First-principles data

## BSe4Y5 (space group No. 87)
WC results
D(E) averaged from about 0.2 eV below to about 0.2 eV above EF: 0.342 states/eV per atom